DFT results

1. ferroelectric Pca2_1 ZrO2(001) film sandwiched between Mo-terminated MoN(0001) electrodes under short-circuit conditions, thickness 8 cation planes, NiAs-structured MoN strained in plane to the ferroelectric, atomically sharp interfaces, monodomain, polarization with respect to the cubic fluorite phase: LDA on r²SCAN+rVV10 geometries (remark: not checked against measurements; the electrode is strained by up to 7.6%) out-of-plane electric field in the film (negative if it opposes the polarization) 5.0 MV/cm
2. IrSi (space group Pnma), Y migration by the vacancy mechanism, on Ir's site, paired with a vacancy of Ir, axes b < a < c: r2SCAN (remark: in the lowest pair an atom of Si has filled the Ir vacancy and left its own site empty) Bader charge of Y (in the lowest state) 1.72 e, magnetic moment of Y (in the lowest state) 0 μB, relaxation volume (in the lowest state) 7.2 Å³, shortest Y-Ir distance (in the lowest state) 2.72 Å, shortest Y-Si distance (in the lowest state) 2.78 Å
3. β-Ga2O3, Sn–Li complex (Sn_Ga–Li_Ga), most favourable atomic arrangement for each defect charge: HSE06 (remark: the supercell may bias an open shell's anisotropy; not checked against measurements) slope of the formation energy with tensile biaxial strain in the (001) plane (charge +1, Fermi level at the valence band top) -192 meV/%, slope of the formation energy with tensile strain under uniaxial stress along [100] (charge +1, Fermi level at the valence band top) -88 meV/%
4. Y_Nb in a-NbN, averaged over the different sites: RPBE on r²SCAN geometries (remark: not checked against measurements; a learned potential made the glass; sites were chosen for an easy hop of the host's atom) binding energy to a neighbouring Nb vacancy (positive if they attract) 0.40 eV, barrier to hop into a neighbouring Nb vacancy 0.58 eV, activation energy of the vacancy hop relative to Nb's own (barrier difference less binding) -1.26 eV
5. pre-reactive complex of the abstraction TaF5 + GeH3 → TaF4 + GeH3F in the gas phase, 2S+1 = 2: r²SCAN-D4//ωB97X-D3(BJ) (remark: not checked against measurements; strong spin-orbit coupling is left out) enthalpy at 298 K relative to the separated reactants -21.4 kJ/mol
6. the aqueous cleavage of the B-O bond of B(OH)2-OSi(OH)3 (a cluster model of borosilicate glass) by HF2⁻, 4 further explicit waters, etchant at 1 mol/L, associative path: r²SCAN-D4/SMD//B3LYP-D4 (remark: this method missed its lab check) Gibbs energy of the reactant complex relative to the separated reactants (25 °C) -4.3 kJ/mol, Gibbs energy of the first transition state relative to the separated reactants (B-F forms and H transfer, 25 °C) 23.4 kJ/mol, Gibbs energy of the intermediate relative to the separated reactants (adduct, 25 °C) -6.1 kJ/mol, Gibbs energy of the second transition state relative to the separated reactants (B-O breaks and H transfer, 25 °C) 23.8 kJ/mol, Gibbs energy of the product complex relative to the separated reactants (25 °C) 4.6 kJ/mol
7. Al2O3/SiO2/Si(001), O atom (bonded to 2 Si at 1.62 to 1.64 Å with an angle of 157°; 1.6 Å from the defect's centre; 0.1 Å into the Si from the Si/SiO2 interface at the channel's upper face) at a Si dangling bond (backed by two Si and one O) (charge 0; spin moment 1 μB; 0.6 Å into the Si from the Si/SiO2 interface at the channel's upper face) in a stack: HSE06 ΔSCF (remark: atoms' shifts narrowly missed their lab check; one small model of the interface; the mean of any spin-split line; includes this model's interface dipole) core-level O 1s binding-energy shift (relative to the mean line inside the amorphous SiO2 on the channel's upper face without the defect) -1.42 eV
8. gas-phase dissociative electron attachment e⁻ + Zr(tBu)(OMe)3 → Zr(OMe)3⁻ + tBu: B2GP-PLYP-D3(BJ)//ωB97X-D3(BJ) (remark: not checked against measurements) thermochemical threshold energy at 0 K 2.36 eV
9. indium zinc oxide (amorphous, 2 In per 1 Zn), O atom (bonded to 3 In; 2.73 Å from the defect) at an O vacancy with one H 2.5 Å away (charge -1; as H on metal; the missing O was bonded to 4 In; the metals nearest to the vacant site are In at 1.6 Å, In at 1.9 Å, In at 2.4 Å, In at 2.6 Å and Zn at 3.6 Å): r2SCAN (remark: not checked against measurements; a learned potential made the glass; it may ionize in a larger cell; metals trap two of the electrons, and in HSE06 such forms are almost never as stable as charge +1; without the cell's charged background, about 0.2 eV higher per unit of positive charge; with the core hole its sign may differ) initial-state O 1s binding-energy shift (relative to its element's mean in the defect-free film) -0.10 eV, initial-state O 1s binding-energy shift (relative to the same atom without the defect) 0.17 eV
10. reaction Ti(C6H6)2* → Ti(C6H6)* + C6H6* on Si/Ti-terminated C54-TiSi2(131) (axes a < b < c): harmonic transition-state theory on r²SCAN+rVV10//rev-vdW-DF2 (remark: the same calculation in rev-vdW-DF2 missed its lab check on barriers; the saddle is mainly another motion than the bond's breaking) log10 of the forward rate constant in s⁻¹ (200 °C) 5.9, log10 of the forward rate constant in s⁻¹ (300 °C) 6.9, log10 of the forward rate constant in s⁻¹ (400 °C) 7.6, log10 of the backward rate constant in s⁻¹ (300 °C, per site at unit coverages) -9.7, log10 of the reaction probability per collision from the gas (300 °C) 0.0
11. GaInO4Zn (space group P2/m), O–Ga complex (O_i–Ga_Zn), Ga and Zn ordered in rows, charge -1, C1 symmetry, further mode above the host's phonon bands: the only one calculated, largest on an O with 2 Ga and 1 Zn as neighbours: r2SCAN (remark: the defect has a further local mode, which wasn't calculated) harmonic wavenumber 848 cm-1
12. In-Ga-Zn oxide (amorphous, 1:4:1 metal atomic ratio), Ga atom (neighbours O at 1.83, 1.87 and 1.88 Å; H at 1.60 Å; nearest metal Ga at 3.04 Å; 1.6 Å from the defect) at an O vacancy holding one H (charge -1; as H on metal; the missing O was bonded to 1 In, 1 Ga and 1 Zn; nearest metals Ga at 1.7 Å, In at 2.0 Å, Zn at 2.2 Å, Ga at 3.2 Å and Ga at 3.7 Å): LAK ΔSCF on r²SCAN geometries (remark: not checked against measurements; a learned potential made the glass; metals trap two of the electrons, and in HSE06 such forms are almost never as stable as charge +1; without the cell's charged background, about 0.2 eV higher per unit of positive charge) core-level Ga 2p binding-energy shift (relative to its element's mean in the defect-free film) 0.22 eV
13. Si dangling bond (backed by three C) with added OH near the interface of Al2O3 on 4H-SiC(0001), 0.9 Å from the Al2O3/4H-SiC(0001) Si-face interface (interface 1), on the 4H-SiC side: HISS (remark: one site in one model; shallow levels aren't counted; a lower structure may be missing; the passivant also bonds to other atoms; its depth differs with its charge) stable charge across the gap of 4H-SiC 0.00 e
14. reaction in which the F⁻ anion, accompanied by the NH4⁺ cation, splits the Si–O bond of Si(CH3)2(OH)–OSiH3 (a cluster model of a low-dielectric-constant organosilicate) in water, explicit solvation by 3 extra waters, 1 molar etchant in preassociated form, associative channel: ωB97M-V/SMD//B3LYP-D4 (remark: this method missed its lab check) gas-phase electronic part of the Gibbs energy barrier at 25 °C -46.0 kJ/mol, continuum solvation part of the Gibbs energy barrier at 25 °C 48.7 kJ/mol, zero-point part of the Gibbs energy barrier at 25 °C 12.2 kJ/mol, thermal enthalpy part of the Gibbs energy barrier at 25 °C -2.9 kJ/mol, entropic (-TΔS) part of the Gibbs energy barrier at 25 °C 61.3 kJ/mol
15. O2Si, recoiling Si atom, α-quartz lattice, CN = 4 (O), N_atoms = 180, T = 0 K, angle of recoil to [10-10] ≈ 3°, to an outward bond vector = 50°, impact parameter b = 1.0 Å for O at 4.0 Å along the recoil direction, E_PKA = 61.6 eV, single run: r²SCAN molecular dynamics number of atoms left out of place (interstitial, shifted or on another element's site) 12, number of atoms that took a like atom's site 0.00, final distance of the struck atom from its site 5.6 Å
16. reaction Sc(N(CH3)2)3* → Sc(CH3NCH2)(N(CH3)2)2* + H* on Al/Sc-terminated Al3Sc(111) precovered with 15.3 Al per nm², simulation cell of 2.03 nm² in the surface plane: harmonic transition-state theory on optB88-vdW//rev-vdW-DF2 (remark: the same calculation in rev-vdW-DF2 missed its lab check on clean surfaces' barriers; the barrier may be far too high, as the path may not begin at the reactant's lowest pose; the surface itself rearranges; only an estimate, as no saddle converged; may be too fast, as any rise to the separated fragments isn't counted) log10 of the reaction probability per collision from the gas (300 °C) 0.0
17. Ag solute at the (11-23)[1-100] symmetrical tilt grain boundary in hcp Ru, solute on the Ru site 1.2 Å away from the interface plane, boundary area of 0.83 nm² per solute atom: r2SCAN (remark: this method missed its lab check) segregation energy from a substitutional site in bulk Ru (negative if bound) -0.58 eV
18. the gas-phase ion-pair formation e⁻ + GaMe(NMe2)2 → GaMe(NMe2)⁻ + NMe2⁺ (rearranged) + e⁻: PBE0-D3(BJ)//ωB97X-D3(BJ) (remark: not checked against measurements) thermochemical threshold energy at 0 K 7.75 eV
19. aqueous Al(OH)F(H2O)-OAl(OH)2(H2O) + H2O2 reaction (Al–O cleaved, etchant O–O bond preserved, Al2O3 cluster model), pathway with the entering group first bound to the metal, at 1 M etchant with 3 more explicit waters: ωB97M-V/SMD//B3LYP-D4 (remark: this method missed its lab check; the metal has fewer neighbors than in many solids, so may react far more easily than its film; the metal may hold too few waters; ωB97M-V's barriers on metals are below measured ones; forms with a further bridge, which can be much lower, were left out) gas-phase electronic part of the Gibbs energy barrier at 25 °C 69.1 kJ/mol, continuum solvation part of the Gibbs energy barrier at 25 °C -17.4 kJ/mol, zero-point part of the Gibbs energy barrier at 25 °C -4.1 kJ/mol, thermal enthalpy part of the Gibbs energy barrier at 25 °C -3.3 kJ/mol, entropic (-TΔS) part of the Gibbs energy barrier at 25 °C 6.4 kJ/mol
20. surface step Pt(CH2CHCH2)2* + O* → Pt(CH2CHCH2)* + CH2CH(CH2)O* on the (111) face of platinum: harmonic transition-state theory on RPBE//rev-vdW-DF2 (remark: a much lower path may exist; only an estimate, as no saddle converged) log10 of the forward rate constant in s⁻¹ (200 °C, per site at unit coverages) -4.6, log10 of the forward rate constant in s⁻¹ (300 °C, per site at unit coverages) -1.0, log10 of the forward rate constant in s⁻¹ (400 °C, per site at unit coverages) 1.6, log10 of the backward rate constant in s⁻¹ (300 °C, per site at unit coverages) -2.1
21. free-standing TiO2(110) thin film (rutile, P42/mnm, 6 cation layers), Sm-doped on Ti sites in a 2×1 cell, 2 Sm and 1 O vacancy per 38 Å² cell, bare, dopants in the outermost cation layer: one-shot HSE06 on r²SCAN+rVV10 orbitals and geometries (remark: not checked against measurements; includes a lasting rearrangement of the host; one-shot gaps come out too wide in this compound; the k-mesh can miss a band edge; 4f levels left out) electron affinity (face near the dopants) 4.01 eV, electron affinity (far face) 4.40 eV, theoretical band gap (counting any surface states) 3.86 eV
22. Si(111), with one Cl on each top Si atom, etch step (*Si)3SiCl + H(g) → (*Si)2SiHCl + *Si• (H• breaking the Si-Si back bond), 1.15 nm² cell: r²SCAN+rVV10 (remark: not checked against measurements) adsorption energy before reaction (negative if bound) -0.05 eV, reaction energy (from the separated reactants to the product) -0.58 eV
23. surface-fluorinated rutile-type SnO2(110) with an areal F density of 9.3 nm⁻², reaction Sn(C2H5)4* → Sn vacancy + Sn(C2H5)4(g) at a top Sn atom (originally bonded to 5 O and 1 F), lateral cell area of 1.29 nm²: rev-vdW-DF2//r²SCAN+rVV10 (remark: not checked against measurements; a state may be metastable; sensitive to the slab's thickness) desorption energy of the etch product 0.96 eV
24. MgZnO2 in space group Pmc2₁ doped to 1.3×10²¹ cm⁻³ with Mo on the Zn sublattice (6.25% of sites), ordered alloy, periodic array of neutral dopants, at the undoped r2SCAN lattice, site symmetry 1, no spin-orbit coupling: r2SCAN (remark: not checked against measurements; another form is close in energy, and other methods may prefer it; dopant states pin the Fermi level, so the carrier count is an estimate) mean energy of the lowest majority-spin Mo d level in the conduction band (above the valence band edge) 2.83 eV, bottom of the lowest majority-spin Mo d level in the conduction band (above the valence band edge) 2.36 eV, top of the lowest majority-spin Mo d level in the conduction band (above the valence band edge) 2.96 eV, filling of the lowest majority-spin Mo d level in the conduction band 98 %, share on Mo of the lowest majority-spin Mo d level in the conduction band 64 %